TASK gives oxygen vacancy near the a-Al₂O₃/a-InGaZnO₄ interface (a-InGaZnO₄ side, 2.4 Å from interface 1, local coordination 2 Ga + 1 Zn) (remark: one site in one model; the glass itself may hold the carrier; a nearby site is lower; a lower state of another sort isn't counted; not converged with the cell's size; a lower structure may be missing; the same calculation in HSE06 missed its lab check) a transition level above valence band of amorphous InGaZnO4 (+2/0) of 1.87 eV.
HISS gives V_O with added S near the a-SiO₂/a-InGaZnO₄ interface (model 2) (in the amorphous InGaZnO₄, 0.5 Å away from interface 1) (remark: one site in one model; a metastable level in HSE06; includes a wider rearrangement of the stack; the same calculation in HSE06 missed its lab check) a transition level above valence band of amorphous InGaZnO4 (+2/+1) of 2.53 eV and a transition level above valence band of amorphous InGaZnO4 (+1/0) of 1.17 eV.